DFT results

CaZr₂TeO₈ (Cmmm, #65) (+1.5% isotropic strain within the (001) plane) was studied in AM05, where its computed lowest direct bandgap equals 2.506 eV.